First-principles data

LaCu3P2 (C2/m) by MACE-MPA-0 (machine-learned potential) -> shear modulus (Hill average) 42.53 GPa, Young's modulus (Hill average) 111.3 GPa, Poisson's ratio (Hill average) 0.308, longitudinal speed of sound in a polycrystal 4.822 km/s, transverse speed of sound in a polycrystal 2.538 km/s, elastic Debye temperature 332.5 K